Simulation summary

Ga₂In₂S₅Se (C2), neutral S monovacancy (site 1 of 3), 30-atom supercell, elemental reference states | LDA (remark: doubtful: it includes the strain energy of another functional's geometry) | defect formation energy: 1.74 eV
B₂Cd₃O₆ (P1̄), neutral O monovacancy (site 2 of 6), 44-atom supercell, elemental reference states | HSE06 (remark: doubtful: it includes the strain energy of another functional's geometry) | defect formation energy: 4.88 eV
Bi4Sb2Se3Te6 (P3m1), neutral Bi vacancy (site 2 of 4), 45-atom cell, from the pure elements | r²SCAN+D3(BJ) | defect formation energy: 3.12 eV
AcFeH₆Na (P3m1), neutral H self-interstitial, 27-atom supercell, elemental reference states | SevenNet-0 (machine-learned potential) | defect formation energy: 0.04 eV
Cl₆KRb₂Rh (P3̄m1), neutral Cl monovacancy, 30-atom supercell, elemental reference states | HSE06 | defect formation energy: 2.05 eV
Hf₅S₃Se₅Te₂ (P3m1), neutral Se-on-S antisite defect (site 3 of 3), 45-atom supercell, elemental reference states | PET-MAD-S 1.6 (machine-learned potential) (remark: doubtful: it includes the strain energy of another functional's geometry) | defect formation energy: 0.43 eV
Nb₃Ru₄V (P4/mmm), neutral Nb monovacancy (14-fold site), 32-atom supercell, elemental reference states | HSE06 (remark: doubtful: it includes the strain energy of another functional's geometry) | defect formation energy: 2.03 eV
Al₄Mo₁₁Nb (I4̄2m), neutral Nb-on-Mo antisite defect (site 1 of 3), 32-atom supercell, elemental reference states | PBEsol | defect formation energy: -0.07 eV